SG4 predicts that Zn2Sn2Bi3As (C2) has an enthalpy of formation of 0.1 eV/atom. HSE06 predicts that Ti2Nb2C3N (Cmmm) has an enthalpy of formation of -1.0 eV/atom. HSE06 gives Sn3SiGe3C3 (Cm) (remark: doubtful: the cell and its end members may not have kept one structure) a mixing energy relative to Sn3Si4C3 and Sn3Ge4C3 in the Cm structure of 51.88 meV/atom. revM11 gives BaCa2As2 (P-3m1) a calculated VBM–CBM gap of 6.4 eV. PET-OMAD-S (machine-learned potential) predicts that La4Ag3Zn (P4/mmm) (external pressure of 4 GPa) (remark: doubtful: it relaxed to a cell whose proportions differ from the given one's by over 8%) has a wavenumber of the lowest-lying optical phonon at the Brillouin zone centre (negative if imaginary) of 39.66 1/cm. HSE06 gives RbTe (Pbam) a calculated VBM–CBM gap of 1.6 eV. HSE06 predicts that Ag2CuSiSSe3 (Cm) has a calculated VBM–CBM gap of 0.0 eV. r2SCAN predicts that BaSrSe2O6 (R-3) has a unit-cell edge length a of 5.862 angstrom, a c of 18.12 angstrom, a theoretical density of 4.424 g/cm³ and a mean NN distance of 1.895 angstrom. r2SCAN gives BeZnGe2As4 (I-4) a wavenumber of the lowest-lying optical phonon at the Brillouin zone centre (negative if imaginary) of 90.53 1/cm, a lattice thermal conductivity at 300 K, averaged over x, y and z of 27.34 W/(m K), a κ_lat ⊥ c at 300 K of 28.12 W/(m K), a lattice contribution to the c-axis thermal conductivity at 300 K of 25.77 W/(m K) and a lattice thermal conductivity (κ_xx + κ_yy + κ_zz)/3 at 300 K with one isotope per element of 28.64 W/(m K). PET-OMat-S+D3(BJ) (machine-learned potential) gives VBiO5 (C2/c) ((001) in-plane biaxial strain of -0.75%) a ΔE vs. the undeformed cell of 0.353 meV/atom and an average in-plane stress (σ_xx + σ_yy)/2 (tensile > 0) of -0.518 GPa. PBEsol gives LiAgS (Cmme) a speed of sound (shear waves, polycrystal) of 1.697 km/s and a θ_D^el of 215.3 K. r2SCAN predicts that Y2LiSn (P4/mmm) has an in-plane ρλ product of 16.66 10⁻¹⁶ Ω m² and a bulk resistivity × MFP, c direction of 19.32 10⁻¹⁶ Ω m². r2SCAN gives InAl4As3Sb2 (Imm2) an enthalpy of formation of -0.4 eV/atom. optB88-vdW predicts that LiSbS (P2_1/m) has an enthalpy of formation of -0.9 eV/atom. r2SCAN predicts that In3AlN4 (Pm) has a volume per atom of 14 Å3/atom. HSE06+D3(BJ) predicts that SbN2SeS (C2/m) has a volume per atom of 23 Å3/atom. HSE06+D3(BJ) gives C6N6O3 (P6_3/m) (external pressure of 4 GPa) a wavenumber of the lowest-lying optical phonon at the Brillouin zone centre (negative if imaginary) of 84.62 1/cm. r2SCAN gives CoSbS4 (C2/m) (keeping the CoAsS4 lattice) a calculated E_g (direct) of 1.305 eV. r²SCAN-L gives Zr3Zn (Pm-3n) a volume per atom of 21 Å3/atom. r²SCAN+SOC gives Rb2TeO3 (P321) ((0001) in-plane biaxial strain of -1.5%) a ΔE vs. the undeformed cell of 1.904 meV/atom and an average in-plane stress (σ_xx + σ_yy)/2 (tensile > 0) of -0.901 GPa. PBEsol+D3 gives CaAsH (P2_1/m) a volume per atom of 18 Å3/atom. WC predicts that RhGe2 (Fm-3m) (remark: without LO-TO splitting) has a maximum zone-center phonon frequency (no LO-TO splitting) of 182 1/cm. HISS predicts that Sc4SSe3Te2 (R3m) has a calculated VBM–CBM gap of 1.5 eV. r2SCAN predicts that CsYLuF7 (Amm2) has an electron band mass of 0.55 m0. rSCAN gives ZrAl2 (P6/mmm) a volume per atom of 18 Å3/atom. r2SCAN gives In3Ga2P5 (R3m) a wavenumber of the lowest-lying optical phonon at the Brillouin zone centre (negative if imaginary) of 43.48 1/cm, a lattice thermal conductivity at 300 K, averaged over x, y and z of 34.18 W/(m K), a κ_lat ⊥ c at 300 K of 36.74 W/(m K) and a lattice thermal conductivity (κ_xx + κ_yy + κ_zz)/3 at 300 K with one isotope per element of 34.87 W/(m K). PBEsol gives Hf2Zr3Ga (P4/mmm) a wavenumber of the lowest-lying optical phonon at the Brillouin zone centre (negative if imaginary) of 57.85 1/cm, a basal-plane resistivity due to electron-phonon scattering at 300 K of 43.24 uOhm cm, a c-axis resistivity due to electron-phonon scattering at 300 K of 74.08 uOhm cm, an electron-phonon coupling constant λ of 0.836 and a conduction-electron mean free path at 300 K of 2.380 nm. HSE06 predicts that LaGaSe2 (Pmn2_1) has a calculated VBM–CBM gap of 2.2 eV. r2SCAN predicts that TiW2 (P-3m1) has a density of states N(E) averaged over approximately E_F ± 0.2 eV of 0.999 states/eV per atom, an average Fermi velocity of 3.705 10⁵ m/s, a directionally averaged bare plasma frequency of 5.833 eV, a Drude ħω_p (ab-plane component) of 5.906 eV, an unscreened plasma frequency along c of 5.686 eV and a bulk resistivity × MFP, directional mean of 7.084 10⁻¹⁶ Ω m². LDA predicts that MgAu6In (P-6m2) has an enthalpy of formation of -0.3 eV/atom. r2SCAN predicts that Cs2Ag2ZrS3Se (P1) has a K_0 of 24 GPa. RS-DDH gives Al2PAs (R3m) ((0001) in-plane biaxial strain of +0.75%) a calculated VBM–CBM gap of 2.1 eV.